{"formula": "baddeleyite (ZrO2)", "case": "point defect F(O), O site with 3 Zr ligands, mean bond length 2.09 Å, net spin moment 0 μB when the charge is +1 and 1 μB when it is 0", "xc": "DD-r2SCAN", "remark": "from an extrapolated curve; such values missed their lab check", "relaxation energy (charge 0, from the geometry of charge +1) [eV]": 0.68, "Huang Rhys factor (charge 0, from the geometry of charge +1)": 14}
{"formula": "near-interface O interstitial in the m-ZrO2(001)/a-SiO2 stack", "case": "3.6 Å into the monoclinic ZrO2 from interface 1, bonded to 1 O + 3 Zr at charge +2, bonded to 3 Zr at charge -2", "xc": "HSE06", "remark": "one site in one model; the defect moves or rebonds away from this site; its depth differs with its charge", "net spin moment (charge state -2) [μB]": 0.00, "length of the O atom's shortest bond, to Zr (charge state -2) [Å]": 2.065, "intrinsic atomic orbital (IAO) charge of the O atom (charge state -2) [e]": -0.80}